Computed values

[HISS] Sc on Hf's site near the interface of amorphous HfO2 on amorphous SiO2, 0.0 Å into the amorphous HfO2 from interface 2, at a site bonded to 7 O (remark: one site in one model; involves a charge at which the stack's own anions bond to each other; the same calculation in HSE06 missed its lab check): thermodynamic charge-state transition energy (+1/-1) measured from the valence band top of amorphous HfO₂ = 1.16 eV
[TASK] an O vacancy near the interface of amorphous HfO2 on amorphous Al2O3, 1.9 Å into the amorphous HfO2 from interface 1 (remark: one site in one model; the defect moves or rebonds away from this site; a lower structure may be missing; the same calculation in HSE06 missed its lab check): thermodynamic charge-state transition energy (+2/-2) measured from the valence band top of amorphous HfO₂ = 4.25 eV